DFT results

We ran optB88-vdW//r2SCAN+rVV10 on the reaction [C4H12NSi]* + Ru(tmm)(CO)3 → [C4H12NSi]Ru(tmm)(CO)2* + CO (Ru(tmm)(CO)3 = tricarbonyl(trimethylenemethane)ruthenium) at a full inhibitor layer of bis(dimethylamino)dimethylsilane (bound by SiMe2(NMe2)2 + H* → SiC4H12N* + C2H7N; 1.8 per nm²) on OH-terminated amorphous Al2O3 (7.2 OH nm⁻²) (1.11 nm² periodic slab model) (remark: not checked against measurements; an unconfirmed saddle; one patch of a glass that a learned potential made; the slab has a lower form) and found that its ΔETS (vs. separated reactants) is 1.31 eV and its surface reaction barrier starting from the adsorbed state is 2.03 eV.

When Ru(0001) with one Ru atom 2.1 Å below the surface replaced by Ta is calculated with RPBE on rescaled rev-vdW-DF2 geometries (remark: the same calculation in rev-vdW-DF2 missed its lab check on pure metals), the energy to replace one ruthenium atom with tantalum using the elemental solids as reservoirs is -1.12 eV and the ΔE_seg (this site minus the equivalent site at 4.2 Å depth) is -0.49 eV.

When a single gas-phase pair of neutral Re and Hg atoms (lowest-energy state found, zero impact parameter, as a function of c.m. collision energy) is calculated with scalar-relativistic CCSD(T) (remark: not checked against measurements; lacks spin-orbit coupling, which matters here; less sure, as one determinant describes the pair poorly), the turning-point distance for a collision energy of 10 eV is 1.880 angstrom and the turning-point distance for a collision energy of 30 eV is 1.588 angstrom.

When gaseous In(NH3)⁻ (in loosely held pieces, anion of: ammineindium) is calculated with ωB97M-V//ωB97X-D3(BJ), the spin multiplicity of the lowest electronic state is 3.

We ran r2SCAN-D4//ωB97X-D3(BJ) on the gas-phase ion-pair formation e⁻ + Si(OH)(OEt)3 → Si(OH)(OEt)2⁺ + OEt⁻ + e⁻ (remark: not checked against measurements) and found that its minimum energy thermochemically required for the reaction at 0 K is 9.62 eV.

When an O atom (bonded to 2 In and 1 Zn at 1.93 to 2.05 Å) in InGaZnO4 quenched into the amorphous state at 270 K ps⁻¹ (pristine structure from quench run 8) is calculated with r2SCAN with semicore states (remark: such values missed their lab check; a learned potential made the glass), the ¹⁷O NMR quadrupolar coupling parameter C_Q is 4.33 MHz.

When Nb-doped InGaZnO4 (R3m, 6.25% of Zn sites, 7.7×10²⁰ cm⁻³) (periodically doped crystal, Ga and Zn segregated by layer, neutral dopants, cell held at the pristine r2SCAN size and shape, no spin-orbit interaction) is calculated with r2SCAN meta-GGA (remark: not checked against measurements; dopant states pin the Fermi level, so the carrier count is an estimate), the mean energy of the minority-spin Nb d level in the conduction band (above the valence band edge) is 4.83 eV, the bottom of the minority-spin Nb d level in the conduction band (above the valence band edge) is 4.79 eV, the top of the minority-spin Nb d level in the conduction band (above the valence band edge) is 4.95 eV, the electron occupancy of the spin-down (minority) Nb d level in the conduction band is 0.0 % and the share on Nb of the minority-spin Nb d level in the conduction band is 63 %.

We ran ωB97M(2)//PBE0-D3(BJ) on the gas-phase reaction BiCl3 + HF → BiFCl2 + HCl (remark: not checked against measurements) and found that its heat of reaction at 298 K (ΔH, negative if exothermic) is 26.3 kJ/mol.

When the gas-phase dissociative electron attachment e⁻ + SnFBr → SnF⁻ + Br is calculated with B2GP-PLYP-D3(BJ)//ωB97X-D3(BJ) (remark: not checked against measurements), the minimum energy thermochemically required for the reaction at 0 K is 2.44 eV.

When bare buckled-dimer Si(100), p(2×2) cell, following HF adsorption to 5.1 × 10¹⁴ molecules cm⁻² (in-plane supercell area: 1.18 nm2) is calculated with r2SCAN+rVV10 (remark: a rebuilt layer, which a real surface needn't reach; from a provisional projection), the average back-bond ICOHP to Si before surface modification (bonds that stay intact, surface Si that receives 1 added H) is -5.59 eV and the ICOHP_avg,after of retained Si–Si back bonds for surface Si coordinated by 1 added H is -5.42 eV.

We ran HSE06 + Boltzmann transport with a constant relaxation time on Zr5Sn3 in P63/mcm (r2SCAN structure) (remark: the same calculation in r2SCAN missed its lab check on Hall coefficients for a constant mean free path; a component's sign depends on the scattering that is assumed) and found that its ordinary RH at 295 K (H ∥ a, low-field limit, negative if electron-like) is 3.12 ×10⁻¹⁰ m³/C, its ordinary Hall coefficient R0 in the low-field limit (T = 295 K, H ∥ c, negative for electrons) is 17.6 ×10⁻¹⁰ m³/C and its directional mean of the ordinary Hall coefficient for ωcτ ≪ 1 at 295 K (RH < 0 for electrons) is 7.94 ×10⁻¹⁰ m³/C.

We ran transition-state theory on HSE06-D3(BJ)//r2SCAN+rVV10 on (benzene)(1,3-cyclohexadiene)ruthenium adsorbed on OH-terminated amorphous TiO2 (4.1 OH nm⁻²) (1.46 nm² surface unit cell, gas-phase pressure of 10 Pa) (remark: not checked against measurements; one patch of a glass that a learned potential made) and found that its common logarithm of the fraction of sites occupied by the intact molecule at equilibrium at 250 °C, disregarding reactions is -2.3.

We ran r2SCAN meta-GGA on NiSi in #62 (MnP-type phase, cell edges b < a < c, stretched along [100] with zero transverse and shear stresses) (remark: this method missed its lab check; not well converged with the k-mesh, so an early peak may not be real; the crystal gives way abruptly) and found that its tensile σ_ideal (first true-stress peak) is 5.26 GPa.

When gaseous TiF2(NH3) (name: amminedifluorotitanium) is calculated with binary-encounter-Bethe (BEB) theory on Hartree-Fock orbitals with an ωB97M-V threshold (remark: not checked against measurements; Hartree-Fock's electronic state may differ from DFT's), the peak total electron-impact ionisation cross-section is 8.21 Å² and the electron energy at the ionization cross section maximum is 101 eV.

We ran ωB97X-D3(BJ) on WCl5 + SiH(CH3)3 → WHCl4 + SiCl(CH3)3 (gas-phase ligand exchange) and found that its ΔS of reaction at 1 bar and 298 K is 20.1 J/(mol K) and its zero-point energy correction to the reaction enthalpy is 1.0 kJ/mol.

We ran RPBE ΔSCF on r2SCAN+rVV10 geometries on a C atom (in C3H9Si; bonded to 3 H and Si; one of 3 alike) of the adsorbed product of the step SiMe3(NMe2) → SiMe3* + NMe2* on adsorbate-free Al(111) (θ = 0.91 nm⁻²) (remark: its lab check passed, but had no case like this; the product may have lower forms) and found that its C 1s XPS peak position on a Fermi-referenced binding-energy scale calibrated with one measured line is 283.94 eV.

When the gas-phase dissociative ionization e⁻ + TiCl4(NCMe) → TiCl4 + MeCN⁺ + 2 e⁻ (NCMe: acetonitrile) is calculated with r2SCAN-D4//ωB97X-D3(BJ) (remark: not checked against measurements), the minimum energy thermochemically required for the reaction at 0 K is 12.07 eV.

When gaseous BH2 (name: boron dihydride) is calculated with PBE0-D3(BJ)//ωB97X-D3(BJ) (remark: not checked against measurements), the vertical ionization energy is 9.21 eV and the vertical electron affinity EA_v is 0.38 eV.

When the gas-phase dissociative electron attachment e⁻ + GaBr3(NCMe) → GaBr2(NCMe)⁻ (as loosely held pieces) + Br (NCMe: acetonitrile) is calculated with B2GP-PLYP-D3(BJ)//ωB97X-D3(BJ) (remark: not checked against measurements), the minimum energy thermochemically required for the reaction at 0 K is 0.78 eV.

When one Kr atom in normal-density amorphous SiO2 generated by bond switching (diffusion bottleneck of a single cell, in an Si7O7 ring, centered 2.27 Å from the closest atom of the guest-free glass, closest contact d(Kr–O) = 2.65 Å) is calculated with r2SCAN on r2SCAN+rVV10 geometries (remark: the same calculation in r2SCAN+rVV10 missed its lab check on average over such films; the glass is a bond-switching model), the bottleneck energy of the easiest permeation path through the glass, relative to the permeant in vacuum is 1.64 eV and the percolation barrier for diffusion through the glass, measured from the deepest site is 1.74 eV.

When an O atom (bonded to 2 Si at 1.63 to 1.66 Å with an angle of 141°; 2.9 Å from the defect's centre; 0.7 Å into the Si from the interface) at interstitial H (charge 0; spin moment 1 μB; 0.1 Å into the Si from the interface) in a stack of structural model 2 of SiO2 on (001)-oriented Si is calculated with r2SCAN ΔSCF on HSE06 geometries (remark: atoms' shifts narrowly missed their lab check; one small model of the interface; the mean of any spin-split line), the ΔBE (O 1s, same atom, with defect minus without) is 0.02 eV.

We ran transition-state theory on r2SCAN+rVV10 on the reaction Si-O + H2 → Si-H + H-O of one molecule with one Si-O bond in low-k organosilicate glass (SiCOH) with a 1:3 CH3:Si ratio (Si30C10O55H30 supercell) (attack at the Si of one SiO4 unit, 1.61 Å bond taken as typical, leaving O shared by 2 Si with a bridging angle of 132°) (remark: not checked against measurements; the glass is a bond-switching model; no tunnelling or back reaction) and found that its log10 of the pre-exponential factor in s⁻¹ at 900 °C, including the zero-point contribution is 9.5.

We ran ωB97M-V//ωB97X-D3(BJ) on the gas-phase dissociation ZnMe(OCH2CF3)⁻ → Zn(OCH2CF3) + CH3⁻ (remark: not checked against measurements) and found that its D(0 K) is 3.35 eV.

We ran HSE06 hybrid DFT on w-GaN:In with In at 33.3% of cation sites (0 GPa, Ga32In16N48 quasirandom supercell, single configuration) (remark: this method missed its lab check) and found that its theoretical band gap (counting any defect levels) is 2.11 eV.

We ran transition-state theory on RPBE//r2SCAN+rVV10 on the etch step CH3Cl(g) → CH3 (on 2 Cu) + Cl (on 2 Cu) (CH3Cl breaking its C-Cl bond) on clean (110) surface of copper (in-plane supercell area: 1.08 nm2) (remark: not checked against measurements; a structure isn't fully relaxed) and found that its common logarithm of the reaction frequency per free site in s⁻¹ at 25 °C, gas supplied at 1 Torr is -15.1, its common logarithm of the reaction frequency per free site in s⁻¹ at 250 °C, gas supplied at 1 Torr is -7.5 and its common logarithm of the reaction frequency per free site in s⁻¹ at 600 °C, gas supplied at 1 Torr is -3.2.

We ran transition-state theory on r2SCAN+rVV10 on a single Co adatom on bare MgO(100) (remark: this method missed its lab check on barriers; the prefactor is assumed, and may be tenfold off) and found that its hop frequency per pathway in the easiest direction at 25 °C is 110 s⁻¹, its hop frequency per pathway in the easiest direction at 100 °C is 19000 s⁻¹, its hop frequency per pathway in the easiest direction at 250 °C is 8e+06 s⁻¹ and its hop frequency per pathway in the easiest direction at 400 °C is 2.4e+08 s⁻¹.

When gaseous WCl5(SH)⁻ (doublet, anion of: pentachloro(sulfanyl)tungsten) is calculated with ωB97X-D3(BJ), the zero-point vibrational energy is 0.436 eV, the lowest harmonic vibrational frequency is 77 1/cm and the max. harmonic vib. freq. is 2733 1/cm.

We ran r2SCAN with semicore states on an O atom (bonded to 2 In and 2 Zn at 1.99 to 2.17 Å) in In-Ga-Zn oxide (amorphous, 2:1:2 metal atomic ratio) (pristine structure from quench run 2) (remark: such values missed their lab check; a learned potential made the glass) and found that its ¹⁷O NMR quadrupolar coupling parameter C_Q is -2.18 MHz.

When a nitrogen interstitial defect paired with a nitrogen interstitial defect in m-HfO2 (charge +4, Ci symmetry, local vibrational mode: the 3rd highest of 5, shared by the defect's N and N) is calculated with r2SCAN meta-GGA (remark: its lab check passed, but had no case like this), the vibrational frequency in the harmonic approximation is 888 1/cm and the vibrational frequency in the harmonic approximation with both defect N atoms labeled as ¹⁵N rather than ¹⁴N is 865 1/cm.

When polar orthorhombic (Pca21) Hf0.5Zr0.5O2 with uncompensated vacancies on 1.56% of the O sites ((111) film at -2% biaxial strain, one quasi-random Hf16Zr16O63 cell) is calculated with r2SCAN+rVV10, the ⟨Z*⟩ of Hf is 5.29 e, the ⟨Z*⟩ of Zr is 5.21 e and the ⟨Z*⟩ of O is -2.67 e.

When amorphous InGaZnO with metal composition In:Ga:Zn = 1:2:1 in atomic ratio is calculated with HISS (remark: a learned potential made the glass; larger cells give narrower gaps), the theoretical band gap counting localized tail states as band states is 3.67 eV.

We ran optB88-vdW//rev-vdW-DF2 on decomposition of adsorbed MoO2(C2H4)Cl to adsorbed MoO2Cl and adsorbed C2H4 on the Mo(110) surface (remark: the same calculation in rev-vdW-DF2 missed its lab check) and found that its transition-state energy relative to the adsorbed reactant is 0.76 eV.